Calculated properties

At the LAK with a full core hole on r2SCAN geometries level, an O atom (neighbours Zn at 1.94 Å (which has 3 O), Zn at 2.00 Å (4 O), Zn at 2.00 Å (4 O), Zn at 2.09 Å (4 O); 2.35 Å from the defect) at an O vacancy (charge +2; the missing O was bonded to 4 Zn; nearest metals Zn at 2.0 Å, Zn at 2.4 Å, Zn at 2.4 Å, Zn at 2.5 Å and Zn at 3.2 Å) in indium zinc oxide (amorphous, 1 In per 5 Zn) (1 eV broadening, energy scale calibrated to ZnO's measured peak) (remark: such values missed their lab check; a learned potential made the glass; includes a lasting rearrangement of the glass) shows an onset of the O K-edge absorption (where the cross-section reaches 0.25 Mb) of 531.69 eV, a centroid of the O K-edge absorption (over 528 to 548 eV) of 538.46 eV, a peak energy of the O K-edge absorption (1st of 3 peaks) of 534.5 eV, a peak energy of the O K-edge absorption (2nd of 3 peaks) of 537.9 eV and a peak energy of the O K-edge absorption (3rd of 3 peaks) of 545.4 eV. At the ωB97M-V//r2SCAN+rVV10 level, the reaction O-H* + Co(iPr-amd)2 → O-Co(iPr-amd)* + HiPr-amd (first ligand exchange; iPr-amd = N,N'-diisopropylacetamidinato) on hydroxyl-terminated α-Al$_{2}$O$_{3}$(0001), 15.3 bridging OH per nm² (1.37 nm² cell) (remark: r2SCAN+rVV10 missed its lab check on barriers; crowded by its periodic images) shows an activation barrier (from the adsorbed state) of 0.48 eV, a transition-state energy (relative to the separated reactants) of -0.99 eV and a reverse barrier (from the adsorbed products) of 0.45 eV. At the rev-vdW-DF2 level, adsorbed Ta(CH$_{3}$)$_{3}$Cl$_{2}$ on the silicon-terminated (10-12) surface of TaSi$_{2}$ already bearing 3.9 N(CH$_{3}$)$_{2}$ per square nanometer (1.53 nm² cell) (remark: this method missed its lab check on clean surfaces) shows an adsorption energy (negative if bound) of -0.48 eV. According to r2SCAN, a Si$_\text{Ga}$ center in CuAu-I ordered As$_{2}$GaIn (In and Ga in alternate (001) planes (the real alloy is mostly random), charge +1, D2d symmetry, local vibrational mode: the highest of 2, 2-fold degenerate) has a harmonic wavenumber of 353 cm-1, a harmonic wavenumber (64-site cell, one k-point) of 355 cm-1 and a harmonic wavenumber (³⁰Si in place of ²⁸Si at the defect's Si) of 343 cm-1.